DFT results

Crystal, Space group, System, Theory, Theoretical band gap [eV], measured
monoclinic Nb6C5, C2/m, "(110) surface, 9.0 Å film", GGA-PBE, 0.00, "bulk Nb6C5 (phase not stated): band gap 0 eV (a metal, no gap)"
HfSnSe4, Cm, -, HSE06, 1.09, -